Computed values

With r²SCAN+rVV10, we obtain for the reaction Si-O + H2O → Si-OH + H-O of one molecule with one Si-O bond in amorphous SiO_x (x = 1.75) in a supercell of composition Si40O70 (attack on Si bonded to 4 O, cleaving one typical 1.62 Å bond to O that bridges 2 Si at 127°) (remark: not checked against measurements; the glass is a bond-switching model) a ΔE(free molecule + empty glass → pre-reaction complex) of -0.44 eV.

Calculations on the reaction Si-O + NH3 → Si-NH2 + H-O of one molecule with one Si-O bond in BPSG with an atomic ratio B:P:Si = 3:2:14 (modeled as Si28B6P4O75) (for a single site chosen for its low-energy transition state, bond length 1.63 Å, the Si under attack bound to 4 O and the departing O to 1 P and 1 Si at 151° to that bond) with r²SCAN+rVV10 (remark: not checked against measurements; the glass is a bond-switching model) yield a ΔE(free molecule + empty glass → pre-reaction complex) of -0.54 eV.

Calculations on the reaction Si-CH3 + H2 → Si-H + CH4 of one molecule with one Si-CH3 bond in organosilicate glass (SiCOH) with one methyl group to three Si (modelled as Si30C10O55H30) (at one 1.83 Å bond picked as typical, with the attacked Si bonded to 3 O and 1 C, and the leaving C to 3 H and 1 Si at angles of 110°, 111° and 112° to the bond) with rev-vdW-DF2 on r²SCAN+rVV10 geometries (remark: not checked against measurements; the glass is a bond-switching model) yield a ΔE(free molecule + empty glass → pre-reaction complex) of 0.02 eV.

Calculations on the reaction Si-C + NH3 → Si-NH2 + H-C of one molecule with one Si-C bond in hydrogenated amorphous silicon carbonitride (SiCN:H) with 21% H (modelled as Si46N32C26H28) (at one 1.92 Å bond picked for a low transition state, with the attacked Si bonded to 1 H, 1 N and 2 C, and the leaving C to 1 H and 3 Si at angles of 97°, 112° and 133° to the bond) with r²SCAN+rVV10 (remark: not checked against measurements; the glass is a bond-switching model; this glass's gap and easiest reactions may be those of defects) yield a ΔE(free molecule + empty glass → pre-reaction complex) of -0.51 eV.

With PBE0-D3(BJ) on r²SCAN+rVV10 geometries, we obtain for the reaction Si-C + H2O → Si-OH + H-C of one molecule with one Si-C bond in a-SiC:H (42 at.% H, Si40C44H60) (at a 1.86 Å scissile bond chosen as representative, where the attacked silicon has 1 H and 3 C ligands and the leaving carbon binds 4 Si, its other bonds at 95°, 104° and 109° to this one) (remark: not checked against measurements; the glass is a bond-switching model) a ΔE(free molecule + empty glass → pre-reaction complex) of -0.21 eV.

Calculations on the reaction Si-N + H2S → Si-SH + H-N of one molecule with one Si-N bond in a-SiCN:H (39 at.% H, Si36N22C28H54) (at one 1.79 Å bond selected for low product energy, attacked Si coordinated by 4 N, leaving N by 3 Si, Si–N–Si angles of 112° and 127° to the breaking bond) with r²SCAN on r²SCAN+rVV10 geometries (remark: not checked against measurements; the glass is a bond-switching model) yield a ΔE(free molecule + empty glass → pre-reaction complex) of -0.12 eV.

Calculations on the reaction Si-O + HBr → Si-Br + H-O of one molecule with one Si-O bond in phosphosilicate glass with one P to eight Si (modelled as Si32P4O74) (at one 1.62 Å bond picked as typical, with the attacked Si bonded to 4 O, and the leaving O to 2 Si at an angle of 148° to the bond) with PBE0-D3(BJ) on r²SCAN+rVV10 geometries (remark: not checked against measurements; the glass is a bond-switching model) yield a ΔE(free molecule + empty glass → pre-reaction complex) of 0.95 eV.

With r²SCAN+rVV10, we obtain for the reaction B-N + H2 → B-H + H-N of one molecule with one B-N bond in amorphous sp²-bonded BN (at one 1.46 Å bond picked as typical, with the attacked B bonded to 3 N, and the leaving N to 3 B at angles of 119° and 129° to the bond) (remark: not checked against measurements; the glass is a bond-switching model) a ΔE(free molecule + empty glass → pre-reaction complex) of -0.16 eV.

With r²SCAN on r²SCAN+rVV10 geometries, we obtain for the reaction B-C + NH3 → B-NH2 + H-C of one molecule with one B-C bond in amorphous SiBCN with 8% H (modelled as Si28B24N54C8H10) (at one 1.72 Å bond picked for a low transition state, with the attacked B bonded to 1 N and 2 C, and the leaving C to 4 B at angles of 87°, 109° and 119° to the bond) (remark: not checked against measurements; the glass is a bond-switching model; this glass's gap and easiest reactions may be those of defects) a ΔE(free molecule + empty glass → pre-reaction complex) of -1.03 eV.

Calculations on the reaction Nb-O + H2O → Nb-OH + H-O of one molecule with one Nb-O bond in Nb2O5 in the amorphous state (attack on Nb bonded to 6 O, cleaving one typical 2 Å bond to O that bridges 2 Nb at 163°) with rev-vdW-DF2 on r²SCAN+rVV10 geometries (remark: not checked against measurements; a learned potential made the glass; other bonds change too; the search is unsure in glasses with a metal) yield a ΔE(free molecule + empty glass → pre-reaction complex) of -0.71 eV.

With r²SCAN on r²SCAN+rVV10 geometries, we obtain for the reaction Si-O + H2S → Si-SH + H-O of one molecule with one Si-O bond in OSG (SiCOH) with two methyl groups per three Si atoms (modeled as Si27C18O45H54) (single 1.63 Å bond picked for low TS energy, attacked Si 4-fold coordinated by O, leaving O 2-fold coordinated by Si, bond angle at that O 126°) (remark: not checked against measurements; the glass is a bond-switching model) a ΔE(free molecule + empty glass → pre-reaction complex) of -0.08 eV.

With r²SCAN+rVV10, we obtain for the reaction Si-O + H2 → Si-H + H-O of one molecule with one Si-O bond in low-k organosilicate glass (SiCOH) with a 1:1 CH3:Si ratio (Si22C22O33H66 supercell) (attack at the Si of one SiO2C2 unit, 1.64 Å bond picked for low saddle-point energy, leaving O shared by 2 Si with a bridging angle of 137°) (remark: not checked against measurements; the glass is a bond-switching model) a ΔE(free molecule + empty glass → pre-reaction complex) of 0.00 eV.

With rev-vdW-DF2 on r²SCAN+rVV10 geometries, we obtain for the reaction Si-H + NH3 → Si-NH2 + H2 of one molecule with one Si-H bond in a-SiN:H ([H] = 20 at.%, cell composition Si44N62H26) (single site chosen for low product energy, bond length: 1.49 Å, attacked Si coordination: 1 H + 3 N, leaving H coordination: 1 Si) (remark: not checked against measurements; the glass is a bond-switching model) a ΔE(free molecule + empty glass → pre-reaction complex) of -0.68 eV.

With PBE0-D3(BJ) on r²SCAN+rVV10 geometries, we obtain for the reaction Si-F + H2O → Si-OH + HF of one molecule with one Si-F bond in FSG (SiOF) with 7 at.% F (modeled as Si36F8O68) (single site chosen for low product energy, bond length: 1.58 Å, attacked Si coordination: 1 F + 3 O, leaving F coordination: 1 Si) (remark: not checked against measurements; the glass is a bond-switching model) a ΔE(free molecule + empty glass → pre-reaction complex) of -0.50 eV.

Calculations on the reaction Si-O + HBr → Si-Br + H-O of one molecule with one Si-O bond in CH2-bridged OSG (SiCOH) with CH2 at 25% of the bridging sites (modeled as Si32C16O48H32) (one bond selected for low E_product, r = 1.62 Å, θ(Si–O–Si) = 131°, nearest neighbors of attacked Si: 4 O, of leaving O: 2 Si) with r²SCAN on r²SCAN+rVV10 geometries (remark: not checked against measurements; the glass is a bond-switching model) yield a ΔE(free molecule + empty glass → pre-reaction complex) of -0.16 eV.

With r²SCAN on r²SCAN+rVV10 geometries, we obtain for the reaction Si-Si + HF → Si-F + H-Si of one molecule with one Si-Si bond in H12Si108 model of a-Si:H with 10% H (for one 2.36 Å bond taken as typical, between an attacked Si with 4 Si nearest neighbours and a leaving Si with 4, at 88°, 102° and 111° to the bond) (remark: not checked against measurements; a learned potential made the glass; some cells of the glass have a lower form) a ΔE(free molecule + empty glass → pre-reaction complex) of 0.75 eV.